Crystal & System & Theory & Remark & Enthalpy relative to the separated reactants at 298 K [kJ/mol] \\
\hline
RuOF$_{3}$···SiCl$_{3}$F product complex formed by gas-phase abstraction from RuOF$_{4}$ by SiCl$_{3}$ & doublet & PW6B95-D3(BJ)//ωB97X-D3(BJ) & not checked against measurements & -388.2 \\
the product complex of the gas-phase silylation Ti(N(CH3)2)4 + SiH4 → Ti(N(CH3)2)3(SiH3) + HN(CH3)2 & singlet & ωB97M-V//ωB97X-D3(BJ) & not checked against measurements & 40.3 \\
the reactant complex of the gas-phase ligand exchange RhCl3 + AlI3 → RhCl2I + AlClI2 & singlet & PW6B95-D3(BJ)//ωB97X-D3(BJ) & not checked against measurements; a ground state's spin is unsure & -46.8 \\
product complex of the gas-phase ligand exchange Co(tmeda)Cl2 + AlH3 → CoH(tmeda)Cl + AlH2Cl & quartet; tmeda: tetramethylethylenediamine & PBE0-D3(BJ)//ωB97X-D3(BJ) & not checked against measurements & -141.2 \\
the reactant complex of the gas-phase ligand exchange WOF4 + Al(CH3)3 → WO(CH3)F3 + Al(CH3)2F & singlet & PW6B95-D3(BJ)//ωB97X-D3(BJ) & not checked against measurements & -25.1 \\
ligand-exchange intermediate for RhCl(CO)$_{2}$(g) + SiH(CH$_{3}$)$_{3}$(g) → RhH(CO)$_{2}$(g) + SiCl(CH$_{3}$)$_{3}$(g) & singlet, whose only reacting bonds are the old Rh-Cl and the new Rh-H & ωB97M-V//ωB97X-D3(BJ) & not checked against measurements & -100.0 \\
post-reaction complex of the ligand exchange GaF$_{3}$ + AlH$_{3}$ → GaHF$_{2}$ + AlH$_{2}$F in the gas phase & singlet & PBE0-D3(BJ)//ωB97X-D3(BJ) & not checked against measurements & -312.5 \\
the reactant complex of the gas-phase abstraction MoOCl3 + SiH3 → MoOCl2 + SiH3Cl & triplet & r²SCAN-D4//ωB97X-D3(BJ) & not checked against measurements & -9.9 \\
an intermediate of the gas-phase ligand exchange Rh(CH2CHCH2)3 + Al(C2H5)3 → Rh(CH2CHCH2)2(C2H5) + Al(CH2CHCH2)(C2H5)2 & singlet, with both the old and the new bonds & r²SCAN-D4//ωB97X-D3(BJ) & not checked against measurements & -7.1 \\
post-reaction complex of the silylation Ni(CH$_{2}$CHCH$_{2}$)$_{2}$ + SiH$_{4}$ → Ni(CH$_{2}$CHCH$_{2}$)(SiH$_{3}$) + CH$_{3}$CHCH$_{2}$ in the gas phase & singlet & r²SCAN-D4//ωB97X-D3(BJ) & not checked against measurements & -63.6 \\
the product complex of the gas-phase abstraction RuCl2(CO)3 + H → RuCl(CO)3 + HCl & doublet & r²SCAN-D4//ωB97X-D3(BJ) & not checked against measurements & -157.5 \\
entrance complex for the Ga(CH$_{2}$)(CH$_{3}$)$_{2}$ + CH$_{4}$ abstraction channel of the gas-phase Ga(CH$_{3}$)$_{3}$ + CH$_{3}$ reaction & doublet & PW6B95-D3(BJ)//ωB97X-D3(BJ) & not checked against measurements & -18.2 \\